First-principles data

crystal  case  functional  remark  highest Γ-point phonon frequency [1/cm]
H2ZnO2  sheet, +2% biaxial strain in its plane  PBE+D3  without LO-TO splitting  3681